1. α-cristobalite SiO2(101) surface with 4.9 single silanol groups per nm², band of the Si-O stretch of OH bonded to Hf and Si (one mode per cell) at the reacting site before the step O-HfCl3* + MeNH2 → O-HfCl2(NHMe)* + HCl (earlier: HfCl4 binds at O-H and loses Cl as HCl), 1.6 nm² surface cell: rev-vdW-DF2 mean length of the stretching bonds 1.688 Å